{"formula": "TiHf2GeO8", "sg": "P2", "xc": "HSE06", "unit cell dimension a [Å]": 5.418, "b [Å]": 5.438, "lattice constant c [Å]": 5.711}